First-principles data

acetic acid adsorbed on β-Si3N4(0001) with 6.0 F and 6.0 NH per nm², coverage 0.67 per nm², intact
functional: HSE06-D3//r2SCAN+rVV10
remark: not checked against measurements
adsorption energy, negative when adsorption is favourable: -0.64 eV

gaseous Hf(OMe)4(CO), name: carbonyltetramethoxohafnium
functional: B2GP-PLYP-D3(BJ)//ωB97X-D3(BJ)
remark: not checked against measurements
ionisation energy (vertical): 9.63 eV
adiabatic IE: 8.68 eV
adiabatic electron affinity (AEA): 0.29 eV
E(neutral) − E(anion) at the anion's equilibrium geometry: 1.55 eV

free-standing TiO2(101) thin film (rutile, P42/mnm, 6 cation layers), cell: 2×1, cell area: 50 Å², NH3 uptake: 1 per face per cell
functional: r2SCAN+rVV10
remark: not checked against measurements
⟨d_M–NH3⟩ for 1-coordinate surface NH3: 2.19 Å
average Bader charge per surface NH3 with 1 cation neighbor: 0.10 e
average bond length d_avg of surface O coordinated to 2 metal atoms: 1.85 Å
⟨q_Bader⟩ of surface O_2c: -1.12 e
average bond length d_avg of surface O coordinated to 3 metal atoms: 2.01 Å
⟨q_Bader⟩ of surface O_3c: -1.21 e

cubic In2O3, Fe–vacancy pair moving on the In sublattice, path: the lowest for long-range travel, charge -3
functional: DFT (r2SCAN)
remark: a rival form or path lies close; not checked against measurements
migration volume (positive if pressure raises the barrier): -0.5 Å3

HCHO adsorbed on Rh(111)
functional: detailed balance with unit sticking on optB88-vdW//rev-vdW-DF2
remark: the same calculation in rev-vdW-DF2 missed its lab check on binding energies
log10 k_des(200 °C) in s⁻¹: 6.2
log10 k_des(300 °C) in s⁻¹: 8.1
log10 k_des(400 °C) in s⁻¹: 9.4

the reaction cyclo[C(CHC)CHCHCHCH]* → cyclo[C(CHC)CCHCHCH]* + H* on Ir(111)
functional: r2SCAN+rVV10//rev-vdW-DF2
remark: not checked against measurements
reaction energy E_rxn, non-interacting separate adsorbates: 0.48 eV

Ca-doped polar orthorhombic HfO2 (Pca2₁) with Ca on 6.25% of cation sites and charge-compensating vacancies on 3.12% of O sites, (001) thin film under 0% biaxial strain, one quasirandom Hf30Ca2O62 supercell
functional: DFT-PBEsol
remark: not checked against measurements
mean static k value at fixed strain: 21.9
static relative permittivity ε_r along the film normal at constant strain: 22.9
average high-frequency dielectric constant ε_∞: 5.00
static relative permittivity ε_r along the long axis a at constant strain: 19.9
strain-clamped static dielectric constant ε_bb: 23.1
static dielectric constant parallel to the polarization axis c at constant strain: 22.9

the transition state of the gas-phase silylation TiCpCl3 + SiH4 → Ti(SiH3)Cl3 + CpH, singlet path
functional: ωB97X-D3(BJ)
d(H–C) of the forming bond: 1.43 Å
Mayer bond order of the incipient H···C bond: 0.38

the gas-phase dissociative ionization e⁻ + CH2FCF3 → CF3⁺ + CH2F + 2 e⁻, parent molecule: 1,1,1,2-tetrafluoroethane
functional: ωB97M-V//ωB97X-D3(BJ)
0 K thermochemical threshold energy: 13.11 eV

trimethyl(pyrrolidino)silane adsorbed on hydroxylated monoclinic ZrO2(-111), with 4.5 bridging OH per nm², molecularly adsorbed at 0.75 per nm²
functional: r2SCAN+rVV10
remark: not checked against measurements
adsorption energy, negative when adsorption is favourable: -1.03 eV

single ruthenium adatom on Cu(100) whose surface layer is a quarter Cr
functional: transition-state theory on RPBE with PBEsol's prefactor
remark: not checked against measurements; functionals disagree on its spin; the added element's arrangement is assumed
hop frequency per pathway in the easiest direction at 25 °C: 6e-05 s⁻¹
hop frequency per pathway in the easiest direction at 100 °C: 0.15 s⁻¹
hop frequency per pathway in the easiest direction at 250 °C: 1100 s⁻¹
hop frequency per pathway in the easiest direction at 400 °C: 150000 s⁻¹

Sc-doped InGaZnO4 (R3m, 25% of Zn sites substituted, 3.1×10²¹ cm⁻³), Ga/Zn layer-ordered crystal, periodic neutral dopants, pristine r2SCAN cell, no SOC
functional: DFT (r2SCAN)
remark: not checked against measurements
Fermi level relative to the conduction band minimum in the rigid-band model of the undoped host with the same number of electrons: 1.979 eV
rigid-band density of states at the Fermi level of the undoped host at the same electron concentration: 3.4e+21 per eV per cm³

MoO2Cl2 adsorbed on Mo(110) precovered with 10.7 H per nm², 1.12 nm² cell
functional: r2SCAN+rVV10//rev-vdW-DF2
remark: the same calculation in rev-vdW-DF2 missed its lab check on clean surfaces; the layer rearranges into a higher form than its reference, and a lower one may exist; it may split as it lands
surface binding energy of the adsorbate, E_b (negative if bound): -4.45 eV
shift in adsorption energy vs. the clean surface (positive if weaker): 1.12 eV

model structure 3 for the SiO2-on-Si(001) system, Si atom (bonded to 3 Si at 2.35 to 2.49 Å; 2.0 Å from the defect's centre; 7.8 Å into the Si from the interface) at a Si vacancy (charge 0; 8.8 Å into the Si from the interface) in a stack
functional: r2SCAN ΔSCF on HSE06 geometries
remark: atoms' shifts narrowly missed their lab check; one small model of the interface; the frozen core made Si's shifts 12% too large in test molecules; not converged with the cell's size
ΔBE(Si 2p) vs. the interior mean of defect-free Si: -0.05 eV

thermal ALD cycle MoF5 → purge → SiH3CH3 → purge for MoSi2 on Si-terminated MoSi2(112) of the tetragonal phase, doses: 10 Pa for 2 s then 100 Pa for 10 s, with 5 s purges
functional: a mean-field microkinetic model on RPBE//rev-vdW-DF2 (worse than guessing on published processes)
remark: this model missed its lab check; growth from the precursor alone may be false; saturation is unsure, as dense layers rebuild the surface; no growth of MoSi2; that may be false, as this functional puts deposition too far uphill; not yet steady
net areal density of Mo atoms added per cycle at 200 °C: 0.00 atoms/nm²
net areal density of Si atoms added per cycle at 200 °C: -0.026 atoms/nm²

dried amorphous SiO2, with strained, exposed Si and 1.4 free OH per nm², Cl atom (in Cl3Si; bonded to Si; accepting an H bond from O; one of 3 alike) of reacted SiCl4 (split into Cl3Si (on O) and Cl (on Si)), coverage 0.69 per nm²
functional: PBEsol ΔSCF on r2SCAN+rVV10 geometries
remark: its lab check passed, but had no case like this; one small patch, and a learned potential made the glass; the surface is metastable, as it has a lower form; other products may be lower
Cl 2p3/2 binding energy (referenced to the vacuum level of the adsorbate-free surface, calibrated to one measured line): 206.12 eV

an isolated pair of neutral V and Se atoms, lowest electronic state found
functional: scalar-relativistic r2SCAN
highest occupied orbital eigenvalue ε_H at 0.6 Å: -3.72 eV
highest occupied orbital eigenvalue ε_H at 0.7 Å: -3.50 eV
highest occupied orbital eigenvalue ε_H at 0.8 Å: -3.36 eV
highest occupied orbital eigenvalue ε_H at 0.9 Å: -3.44 eV
highest occupied orbital eigenvalue ε_H at 1 Å: -3.62 eV
highest occupied orbital eigenvalue ε_H at 1.1 Å: -3.89 eV

single silver adatom on the silicon (100)-(2×1) surface with one hydrogen atom bonded to every dimer atom, no reaction with the surface
functional: DFT-PBEsol
remark: the same calculation in r2SCAN+rVV10 missed its lab check
adsorption energy relative to the isolated gas-phase atom (positive = exothermic): 1.51 eV

gas-phase reaction [Ga(vinyl)3]2 → 2 Ga(vinyl)3
functional: a collision-limit estimate on r2SCAN-D4//PBE0-D3(BJ)
remark: not checked against measurements; the dimer is a loose pair
log10 of an upper bound on the high-pressure rate constant in s⁻¹ at 200 °C: 11.8
log10 of an upper bound on the high-pressure rate constant in s⁻¹ at 300 °C: 13.0

180° polarization domain wall on (10-10) in wurtzite-structure GaN, IDB* model of the zigzag inversion domain boundary, ε_11 = ε_22 = -1% (3 = polar axis)
functional: DFT (r2SCAN)
remark: not checked against measurements
areal energy density of the domain wall: 341.2 mJ/m²
DW migration barrier (whole wall, one step): 596.5 mJ/m²
polarisation change across the domain wall: 275.1 μC/cm²

SiH3(NiPr2) on the fully Si–H terminated 4H-SiC(0001) surface, molecularly adsorbed at 1.02 per nm²
functional: HSE06-D3//r2SCAN+rVV10
remark: not checked against measurements
adsorption energy, negative when adsorption is favourable: -0.54 eV

gaseous tris(dimethylamido)antimony (Sb(NMe2)3), Sb atom (bonded to 3 N), isolated molecule
functional: r2SCAN+rVV10
distance from Sb to its nearest bonded N neighbour: 2.03 Å
longest Sb–N bond length: 2.05 Å

N_O in amorphous In-Ga-Zn-O (In:Ga:Zn = 2:2:1), O site with bonds to Ga (1.83, 1.99 Å) and In (2.14 Å) before defect formation, ε_F at the CBM, μ = ½E(N2) and ½E(O2)
functional: DFT (r2SCAN)
remark: a learned potential made the glass; not checked against measurements, and a related check on crystals missed; a single hole may be bound too weakly; one site in one model
formation energy of the defect in the 0 charge state: 4.46 eV

aqueous cleavage of the P-O bond of PO(OH)2-OPO(OH)2 (a cluster model of phosphosilicate glass) by HF with H3O⁺, explicit solvation by 3 extra waters, 1 molar etchant in preassociated form, associative channel
functional: PBE0-D3(BJ)/SMD//B3LYP-D4
remark: this method missed its lab check; in ωB97M-V/SMD it lies below a neighboring minimum, so is no barrier from that side
relative Gibbs energy of TS2 (hydrogen transfer, 25 °C, separated reactants as zero): 37.0 kJ mol⁻¹

β-Ga2O3, Li substituting for Ga, at the Ga site with 4 O neighbors (average distance 1.84 Å), spin moment 1 μB in the -1 charge state and 0 μB in the -2 charge state, with the -2 charge state in a metastable structure
functional: HISS
remark: such values missed their lab check
PL band width W(0 K) for electron capture by the -1 state: 0.62 eV

pristine (10-10)-oriented slab of wurtzite-phase ZnO, surface Zn atom (bonded to 3 O, and to N of the adsorbate; 0.1 Å above the adsorbate-free surface's top heavy atom; one of 3 alike) beside the adsorbed product of the step Hf(NMe2)3* → Hf(NMe2)2* + NMe2* (earlier: Hf(NMe2)4 dissociates at its bond to NMe2), adsorption density 0.75 nm⁻²
functional: PBEsol ΔSCF on r2SCAN+rVV10 geometries
remark: its lab check passed, but had no case like this; the product may have lower forms
Zn 2p3/2 CLS relative to the substrate component: 0.29 eV

reaction Ru(CH3C(O)CC(CH3)O)(acac)(CO)2* → Ru(acac)(CO)2* + CH3C(O)CC(CH3)O* on Al-terminated RuAl(100), acac: acetylacetonate
functional: optB88-vdW//rev-vdW-DF2
remark: this method puts whole depositions too far uphill; a bond is so stretched that an adsorbate may be little more than its pieces
reaction energy E_rxn, non-interacting separate adsorbates: -1.28 eV

reaction Ir(acac)(CO)2* → Ir(CH3C(O)CHC(CH2)O)(CO)2* + H* on Al/Ir-terminated IrAl(110), acac: acetylacetonate
functional: harmonic transition-state theory on RPBE//rev-vdW-DF2
log10 k_fwd (s⁻¹) at 200 °C: -1.4
log10 k_fwd (s⁻¹) at 300 °C: 0.8
log10 k_fwd (s⁻¹) at 400 °C: 2.4
log10 of the site-normalized backward rate constant in s⁻¹ at unit coverages, 300 °C: 1.6
log10 of the reaction probability per gas-surface collision at 300 °C: -10.4

bare TiN (100) substrate, N atom (bonded to 3 Si, and to Ti of the surface) of intact adsorbed trisilylamine, adsorption density 0.86 nm⁻²
functional: r2SCAN+rVV10
remark: at best metastable, as a reacted form is lower
distance from N to its nearest bonded Si neighbour: 1.77 Å
longest N–Si bond length: 1.83 Å
interatomic distance of the N-Ti bond (adsorbate to substrate): 2.41 Å
z coordinate relative to the highest non-hydrogen atom of the slab without adsorbate: 2.2 Å

Al grown pseudomorphically on Pd(110), 2-layer film
functional: r2SCAN+rVV10
remark: the program warned about an electronic state; the slab's magnetism may be an artefact
work function (WF): 4.44 eV
shortest bond from the contact layer to a substrate Pd atom: 2.51 Å
first-layer Bader charge per atom: 1.49 e
absolute Hirshfeld spin moment per atom of the top layer: 0.01 μB

gaseous NiOF⁺, quintet, cation of: fluorooxonickel
functional: PBE0-D3(BJ)//ωB97X-D3(BJ)
remark: the triplet is spin-contaminated, so the true gap may differ much; a ground state's spin is unsure
electronic energy of the triplet state with respect to the quintet state: 0.46 eV

bare C54-TiSi2(001), reaction C3H9Si* + H2 → C3H10Si + H* at a full inhibitor layer of (dimethylamino)trimethylsilane (bound by SiMe3(NMe2) → SiC3H9* + C2H6N*; 1.3 per nm²), 1.57 nm² cell
functional: optB88-vdW//r2SCAN+rVV10
remark: r2SCAN+rVV10 missed its lab check on layers' densities and losses; a higher saddle may lie on the way; the slab has a lower form
transition-state energy relative to the separated reactants: 0.33 eV